DFT results

crystal; case; functional; remark; result
reaction Ti(CH3CH(CH3)O)4* + H* → Ti(CH3CH(CH3)O)3* + CH3CH(CH3)OH* on Si-terminated C49-TiSi2(021) (axes a < c < b); -; RPBE//rev-vdW-DF2; this method puts whole depositions too far uphill; reaction energy (each species adsorbed separately) 0.31 eV
non-crystalline TiO2 with 4.1 surface OH groups per square nanometer; reaction O-H* + Ru(EtCp)(NC4H4) → O-Ru(EtCp)* + pyrrole (Ru(EtCp)(NC4H4) = (ethylcyclopentadienyl)(pyrrolyl)ruthenium), 1.46 nm² periodic slab model; r²SCAN+rVV10; "not checked against measurements; one patch of a glass that a learned potential made"; "reaction energy (from the separated reactants to the adsorbed products) -1.44 eV; reaction energy (from the separated reactants to the separated products) -0.42 eV; reaction energy (from the separated reactants to the separated products, with the surface annealed) -0.59 eV; desorption energy of the gaseous product 1.02 eV"
bare WC(0001), ending in W; reaction Hf(NMe2)4 → Hf(NMe2)3* + NMe2* (Hf(NMe2)4 = tetrakis(dimethylamido)hafnium), 0.88 nm² periodic slab model; RPBE//r²SCAN+rVV10; not checked against measurements; reaction energy (from the separated reactants to the adsorbed products) 0.54 eV
surface reaction CH3O_ads → HCHO_ads + H_ads on single-crystal Rh(111); -; RPBE//rev-vdW-DF2; not checked against measurements; reaction energy (each species adsorbed separately) -0.02 eV
Hf2Si2O5N2 (amorphous); reaction Si-N + NH3 → Si-NH2 + H-N of one molecule with one Si-N bond, one typical site, r(Si–N) = 1.72 Å, CN of attacked Si = 2 O + 2 N, CN of leaving N = 3 Si, θ(Si–N–Si) = 109°, 128° from the reacting bond; rev-vdW-DF2 on r²SCAN+rVV10 geometries; "the same calculation in r2SCAN+rVV10 missed its lab check on reaction energies; a learned potential made the glass; other bonds change too; the search is unsure in glasses with a metal; the attacked bond doesn't fully break"; reaction energy (from the free gas and the empty glass, negative if favourable) 1.50 eV
amorphous Si3N4 surface with 4.3 NH2 nm⁻² and 4.3 NH nm⁻²; "reaction N-H* + MoO2Br2 → N-MoO2Br* + HBr at a full inhibitor layer of acetylacetone (enol) (bound by Hacac + NH2* → C5H7O2* + NH3; 3.4 per nm²), 1.16 nm² periodic slab model"; optB88-vdW//r²SCAN+rVV10; "not checked against measurements; its edge-sharing tetrahedra may be unusually reactive; one patch of a glass that a learned potential made; other bonds change too; the slab has a lower form"; reaction energy (from the separated reactants to the adsorbed products) 0.17 eV
the reaction MoOCl4* → MoOCl3* + Cl* on Mo/Si-terminated tetragonal MoSi2(110); -; RPBE//rev-vdW-DF2; this method puts whole depositions too far uphill; reaction energy (each species adsorbed separately) -0.71 eV
surface reaction CpAl(CH3CH(CH2)CH3)2(ads) → CpAl(CH3CH(CH2)CH3)(ads) + CH3CH(CH2)CH3(ads) on Al/Rh-terminated RhAl(110); -; rev-vdW-DF2; this method puts whole depositions too far uphill; reaction energy (each species adsorbed separately) -0.27 eV